DFT results

Q: What does HSE06 give for the Sc_Al-Ti_Al associate in aluminum nitride (AlN) (charge 0, spin 1/2, about Cs symmetry, nucleus: Sc with 4 N at 2.03 to 2.09 Å, part of the defect, 3.12 Å from the atom with the most spin) (remark: transition-metal guests' couplings missed their lab check)?
A: The principal ⁴⁵Sc hyperfine value (smallest in size) is -0.84 MHz, the principal ⁴⁵Sc hyperfine value (middle in size) is -6.99 MHz, the principal ⁴⁵Sc hyperfine value (largest in size) is -9.47 MHz and the core-polarization part of the isotropic ⁴⁵Sc hyperfine coupling is -4.24 MHz.

Task: estimate the HSE06 result for the As_N-Sc_Ga associate in gallium nitride (GaN) (charge +2, spin 1, about Cs symmetry, nucleus: Sc with 4 N at 2.04 to 2.26 Å, 1 As at 2.52 Å and 3 Ga at 2.73 Å, part of the defect, 2.52 Å from the atom with the most spin) (remark: transition-metal guests' couplings missed their lab check).
Answer: principal ⁴⁵Sc hyperfine value (smallest in size) -10.9 MHz, principal ⁴⁵Sc hyperfine value (middle in size) -11.1 MHz, principal ⁴⁵Sc hyperfine value (largest in size) -13.3 MHz and core-polarization part of the isotropic ⁴⁵Sc hyperfine coupling 0.42 MHz

Task: estimate the HSE06 result for the Sc_Hf-Ta_Hf associate in ordered Hf₀.₅Zr₀.₅O₂ in Pc (polar orthorhombic phase, Hf and Zr in alternate (001) planes, charge -1, spin 1/2, about C1 symmetry, nucleus: Sc with 7 O at 2.07 to 2.39 Å, part of the defect, 3.52 Å from the atom with the most spin) (remark: transition-metal guests' couplings missed their lab check).
Answer: principal ⁴⁵Sc hyperfine value (smallest in size) 0.04 MHz, principal ⁴⁵Sc hyperfine value (middle in size) -0.87 MHz, principal ⁴⁵Sc hyperfine value (largest in size) -1.02 MHz and core-polarization part of the isotropic ⁴⁵Sc hyperfine coupling -0.19 MHz